Computed values

Compound, Space group, Theory, Remark, Conduction-band effective mass [m_e]
ScInAl2N4, I-4, DFT (LDA), -, 0.34
PdGeS4, C2/m, r2SCAN+D3(BJ), -, 0.49
BeSiSb2, I-42d, DFT-PBEsol, -, 0.29
Ti3Pt3SnSi2, Imm2, DFT-PBEsol, doubtful, 0.57
Al3P2As, I-4m2, DFT (LDA), doubtful, 0.32
CsGaSe2, C2/c, DFT-r2SCAN, doubtful, 0.69
CsKGe2F6, Pm, DFT-r2SCAN, doubtful: two programs disagree under PBEsol, 2.95
Ag2AuTlTiTe4, P-42m, DFT-PBEsol, -, 1.09